First-principles data

Task: estimate the r²SCAN+U result for MnFe2F9 in C2/c.
Answer: E<sub>f</sub> -2.66 eV atom⁻¹

Q: What does DFT (r2SCAN) give for Sc3MoN5 in P-1?
A: The E<sub>f</sub> is -1.45 eV atom⁻¹.

Task: estimate the r²SCAN+rVV10 result for triclinic CoSi<sub>2</sub>Bi in P-1.
Answer: E<sub>f</sub> -0.26 eV atom⁻¹

Task: estimate the r²SCAN+U+rVV10 result for rhombohedral Cu<sub>2</sub>MoO<sub>4</sub> in R-3.
Answer: E<sub>f</sub> -1.28 eV atom⁻¹

Task: estimate the r²SCAN+rVV10 result for orthorhombic RuIrO<sub>4</sub> in Cmmm.
Answer: E<sub>f</sub> -1.12 eV atom⁻¹

Task: estimate the DFT (r2SCAN) result for orthorhombic PbHg<sub>2</sub>F<sub>6</sub> in Cmce.
Answer: E<sub>f</sub> -1.90 eV atom⁻¹

Task: estimate the r²SCAN+rVV10 result for PtWSe3 in P312.
Answer: E<sub>f</sub> -0.47 eV atom⁻¹

Task: estimate the r²SCAN+rVV10 result for orthorhombic PbCu<sub>2</sub>Se<sub>2</sub> in Pnma.
Answer: E<sub>f</sub> -0.29 eV atom⁻¹

Task: estimate the DFT (r2SCAN) result for monoclinic YAg<sub>3</sub>PdO<sub>4</sub> in C2/m.
Answer: E<sub>f</sub> -1.23 eV atom⁻¹

Task: estimate the r²SCAN+rVV10 result for tetragonal Nb<sub>2</sub>OTe<sub>2</sub> in I4/mmm.
Answer: E<sub>f</sub> -1.15 eV atom⁻¹

Q: What does r²SCAN+rVV10 give for monoclinic MgCoTe<sub>3</sub> in P2<sub>1</sub>/m?
A: The E<sub>f</sub> is -0.44 eV atom⁻¹.

Q: What does DFT (r2SCAN) give for orthorhombic CuGa<sub>2</sub>Si<sub>2</sub> in Cmcm?
A: The E<sub>f</sub> is 0.01 eV atom⁻¹.

Task: estimate the r²SCAN+rVV10 result for monoclinic Sn<sub>4</sub>As<sub>2</sub>Se in C2/m.
Answer: E<sub>f</sub> -0.17 eV atom⁻¹

Task: estimate the r²SCAN+rVV10 result for orthorhombic La<sub>2</sub>MgPtSe<sub>5</sub> in Pmc2<sub>1</sub>.
Answer: E<sub>f</sub> -1.61 eV atom⁻¹

Task: estimate the r²SCAN+rVV10 result for monoclinic Bi<sub>4</sub>O<sub>5</sub>S in P2/c.
Answer: E<sub>f</sub> -1.20 eV atom⁻¹

Q: What does r²SCAN+rVV10 give for rhombohedral Ge<sub>3</sub>As<sub>2</sub>Se<sub>3</sub> in R-3m?
A: The E<sub>f</sub> is -0.17 eV atom⁻¹.